Simulation summary

* tetragonal Be12Ti, point defect V_{Ti}⁰, 52-atom supercell, Be-rich conditions: GGA-PBE formation energy 2.32 eV
* TaNbO5 (Pm, monoclinic), point defect V_{O}⁰ (site 1 of 5), 28-atom supercell, referenced to the pure elements: GGA-PBE formation energy 4.73 eV
* LiAg3 (P63/mmc, hexagonal), point defect V_{Ag}⁰, 24-atom supercell, Ag-rich conditions: GGA-PBEsol formation energy 0.94 eV
* Zn6SeTe5 (P3m1, trigonal), point defect V_{Te}⁰ (site 4 of 5), 36-atom supercell, referenced to the pure elements: GGA-PBEsol formation energy 3.10 eV
* copper(II) oxide (CuO) (P42/mmc, tetragonal), point defect V_{Cu}⁰, 32-atom supercell, Cu-rich conditions: GGA-PBE (remark: doubtful: it includes the strain energy of another functional's geometry) formation energy 1.50 eV
* ordered GaTe0.75Se0.25 (P3m1, trigonal), point defect Se_{Ga}⁰ (site 4 of 4), in-plane strain: +2.25% biaxial, plane: (0001), cell size: 32 atoms, μi = μi(pure element): PBE+D3(BJ) formation energy 1.53 eV
* SnSb2S2Te2 (R3m), neutral Sn vacancy, 28-atom cell, from the pure elements: rev-vdW-DF2 (remark: doubtful) formation energy 1.94 eV
* LiAlNi4Se8 (I-4m2, tetragonal), point defect Se_{Ni}⁰, 28-atom supercell, referenced to the pure elements: r²SCAN formation energy 2.01 eV
* TaZrCu (I4mm, tetragonal), point defect Zr_{Cu}⁰, 27-atom supercell, referenced to the pure elements: GGA-PBEsol formation energy 1.42 eV
* tungsten disulphide (WS2), point defect V_{S}⁰ in a sheet, 36-atom supercell, W-rich conditions: GGA-PBE formation energy 1.58 eV
* ordered MoS0.75Se0.75Te0.5 (Pm, monoclinic), point defect V_{Te}⁰ (site 1 of 2), 24-atom supercell, referenced to the pure elements: MACE-MPA-0+D3(BJ) (machine-learned potential) formation energy 1.73 eV
* TiVO4 (P-421m, tetragonal), neutral vanadium-on-titanium antisite, 24-atom supercell, referenced to the pure elements: r²SCAN (remark: doubtful: it includes the strain energy of another functional's geometry) formation energy 1.88 eV
* matlockite-type BaFCl, point defect V_{Cl}⁰, 24-atom supercell, referenced to the pure elements: GGA-PBE formation energy 4.47 eV
* SrPd2Ge2 (I4/mmm, tetragonal), point defect Sr_{i}⁰, 25-atom supercell, referenced to the pure elements: GGA-PBEsol formation energy 3.31 eV
* gamma-titanium aluminide (P4/mmm, tetragonal), point defect V_{Ti}⁰, 32-atom supercell, Ti-rich conditions: GGA-PBE formation energy 1.94 eV
* BC8 silicon, point defect N_{i}⁰, 32-atom supercell, referenced to the pure elements: PET-OMat-S (machine-learned potential) formation energy -0.09 eV
* ordered Hf0.5Ti0.5N (Pmmn, orthorhombic), point defect V_{N}⁰ (next to 2 Hf and 4 Ti), 32-atom supercell, referenced to the pure elements: GGA-PBEsol formation energy 3.32 eV
* ordered W0.5Mo0.5SeTe (P3m1, trigonal), point defect Mo_{Te}⁰ (next to 3 W), 24-atom supercell, referenced to the pure elements: rev-vdW-DF2 formation energy 4.08 eV
* Li6ZnO4 (P42/nmc), neutral O vacancy, 44-atom cell, from the pure elements: GGA-PBE formation energy 5.25 eV
* Mg3Cu2As2Te (P4/mmm, tetragonal), point defect V_{Cu}⁰, 32-atom supercell, referenced to the pure elements: GGA-PBE (remark: doubtful: it includes the strain energy of another functional's geometry) formation energy -0.44 eV
* ordered Ga0.5In0.5As0.5Sb0.5 (Pmm2, orthorhombic), point defect V_{Ga}⁰, 32-atom supercell, referenced to the pure elements: PBEsol+D3 (remark: doubtful: it includes the strain energy of another functional's geometry) formation energy 2.29 eV
* alpha-cristobalite silicon dioxide, point defect O_{i}⁰, 24-atom supercell, O-rich conditions: SevenNet-l3i5 (machine-learned potential) formation energy 2.08 eV
* ordered AlP0.25As0.5Sb0.25 (Pmm2, orthorhombic), point defect P_{Al}⁰ (next to 2 As, 1 P and 1 Sb), 32-atom supercell, referenced to the pure elements: r²SCAN formation energy 2.96 eV
* InGa4AlN6 (P3m1), neutral Al-on-Ga antisite (site 1 of 4), 36-atom cell, from the pure elements: GGA-PBE (remark: doubtful: it includes the strain energy of another functional's geometry) formation energy -1.96 eV
* GeSi2N4 (I-42d, tetragonal), point defect Ge_{Si}⁰, 28-atom supercell, referenced to the pure elements: PBE+D3(BJ) (remark: doubtful: it includes the strain energy of another functional's geometry) formation energy 2.36 eV
* BiInH6 (P4/mmm, tetragonal), point defect V_{Bi}⁰, 32-atom supercell, referenced to the pure elements: GGA-PBEsol formation energy 1.33 eV
* bismuth oxytelluride (Bi2O2Te) (I4/mmm, tetragonal), point defect V_{Bi}⁰, 25-atom supercell, referenced to the pure elements: PET-OMat-S (machine-learned potential) formation energy 2.49 eV
* GST124 (GeSb2Te4) (R-3m, rhombohedral), point defect Ge_{Te}⁰ (next to 3 Sb and 3 Te), 28-atom supercell, referenced to the pure elements: GGA-PBE formation energy -0.02 eV
* MgZnSi2O6 (R3), neutral Si-on-Mg antisite, 40-atom cell, from the pure elements: GGA-PBEsol formation energy 5.63 eV
* ordered In0.5Ga0.5S, point defect V_{S}⁰ (next to 3 Ga) in a sheet, 36-atom supercell, referenced to the pure elements: MACE-MPA-0 (machine-learned potential) formation energy 2.70 eV
* ordered Ge1.5Si1.5N4 (P-6, hexagonal), point defect V_{N}⁰ (next to 2 Ge and 1 Si), 28-atom supercell, referenced to the pure elements: vdW-DF-cx (remark: doubtful: it includes the strain energy of another functional's geometry) formation energy 3.00 eV
* LiAgO (P-42m, tetragonal), point defect V_{Li}⁰, 24-atom supercell, referenced to the pure elements: r²SCAN (remark: doubtful: it includes the strain energy of another functional's geometry) formation energy 3.31 eV